Calculations on CoMn3W2 [R-3m] with r²SCAN yield a colour CIELAB (L*) of 81, a colour CIELAB (a*) of 0.00, a colour CIELAB (b*) of 1 and a colour CIELAB (C*) of 1.
Calculations on Y2CuGa [P4/mmm] with r²SCAN yield a colour CIELAB (L*) of 74, a colour CIELAB (a*) of 0.00, a colour CIELAB (b*) of 1 and a colour CIELAB (C*) of 1.
Calculations on HgS2Ta [R-3m] with r2SCAN+rVV10 yield a colour CIELAB (L*) of 70, a colour CIELAB (a*) of 5, a colour CIELAB (b*) of 8 and a colour CIELAB (C*) of 10.
With r²SCAN, we obtain for AsC2SeTi4 [P-6m2] a colour CIELAB (L*) of 72, a colour CIELAB (a*) of 3, a colour CIELAB (b*) of 5 and a colour CIELAB (C*) of 6.
Calculations on Ca2PtRhZn [Imm2] with r²SCAN yield a colour CIELAB (L*) of 74, a colour CIELAB (a*) of 1, a colour CIELAB (b*) of 4 and a colour CIELAB (C*) of 4.
Calculations on Rh2Sn [Pnma] with r²SCAN yield a colour CIELAB (L*) of 80, a colour CIELAB (a*) of 2, a colour CIELAB (b*) of 6 and a colour CIELAB (C*) of 6.
Calculations on GaIr2Mg3 [Fd-3m] with r²SCAN yield a colour CIELAB (L*) of 78, a colour CIELAB (a*) of 3, a colour CIELAB (b*) of 2 and a colour CIELAB (C*) of 4.
With r²SCAN, we obtain for B4MgRu3 [Cmcm] a colour CIELAB (L*) of 74, a colour CIELAB (a*) of 0.00, a colour CIELAB (b*) of -1 and a colour CIELAB (C*) of 1.
With r²SCAN, we obtain for Ni5ScSn5Zr4 [R3m] a colour CIELAB (L*) of 73, a colour CIELAB (a*) of 4, a colour CIELAB (b*) of -3 and a colour CIELAB (C*) of 5.
Calculations on In2ScY2 [P4/mbm] with r²SCAN yield a colour CIELAB (L*) of 71, a colour CIELAB (a*) of 2, a colour CIELAB (b*) of 3 and a colour CIELAB (C*) of 4.
Calculations on MgCu2Ga4 [C2/m] with r²SCAN yield a colour CIELAB (L*) of 90, a colour CIELAB (a*) of -1, a colour CIELAB (b*) of 0.00 and a colour CIELAB (C*) of 1.
Calculations on Mg3PdSr [P2_1/m] with r²SCAN yield a colour CIELAB (L*) of 89, a colour CIELAB (a*) of 1, a colour CIELAB (b*) of 7 and a colour CIELAB (C*) of 7.
Calculations on As4GePd [P2_1/c] with r²SCAN yield a colour CIELAB (L*) of 81, a colour CIELAB (a*) of 0.00, a colour CIELAB (b*) of 0.00 and a colour CIELAB (C*) of 0.00.
With r²SCAN, we obtain for Rh3ScZn2 [P-3m1] a colour CIELAB (L*) of 76, a colour CIELAB (a*) of -1, a colour CIELAB (b*) of 3 and a colour CIELAB (C*) of 3.
With r²SCAN, we obtain for Fe4P2Zr [P4_2/mnm] a colour CIELAB (L*) of 76, a colour CIELAB (a*) of 0.00, a colour CIELAB (b*) of -1 and a colour CIELAB (C*) of 1.
With r²SCAN, we obtain for Al2Pd8Sb [Imm2] a colour CIELAB (L*) of 80, a colour CIELAB (a*) of -1, a colour CIELAB (b*) of 4 and a colour CIELAB (C*) of 4.
With r²SCAN, we obtain for AlCu9Ga2 [P4/mmm] a colour CIELAB (L*) of 81, a colour CIELAB (a*) of 5, a colour CIELAB (b*) of 1 and a colour CIELAB (C*) of 5.
With r²SCAN, we obtain for AgMnPSr [P4/nmm] a colour CIELAB (L*) of 65, a colour CIELAB (a*) of 2, a colour CIELAB (b*) of -2 and a colour CIELAB (C*) of 3.
Calculations on Pd4Si2Sr3 [C2/m] with r²SCAN yield a colour CIELAB (L*) of 75, a colour CIELAB (a*) of 1, a colour CIELAB (b*) of 7 and a colour CIELAB (C*) of 7.
Calculations on Ga4Zn3 [R-3] with r²SCAN yield a colour CIELAB (L*) of 97, a colour CIELAB (a*) of 0.00, a colour CIELAB (b*) of 0.00 and a colour CIELAB (C*) of 0.00.
Calculations on HoPd2Si [Pnma] with r²SCAN yield a colour CIELAB (L*) of 78, a colour CIELAB (a*) of -1, a colour CIELAB (b*) of 6 and a colour CIELAB (C*) of 6.
Calculations on Au2InSrZn2 [P-3m1] with r²SCAN yield a colour CIELAB (L*) of 87, a colour CIELAB (a*) of -2, a colour CIELAB (b*) of 4 and a colour CIELAB (C*) of 4.
Calculations on La2Ni3Rh [R-3m] with r²SCAN yield a colour CIELAB (L*) of 77, a colour CIELAB (a*) of 1, a colour CIELAB (b*) of -4 and a colour CIELAB (C*) of 4.
Calculations on Ca3Ga3In2 [Cmcm] with r²SCAN yield a colour CIELAB (L*) of 81, a colour CIELAB (a*) of -1, a colour CIELAB (b*) of 0.00 and a colour CIELAB (C*) of 1.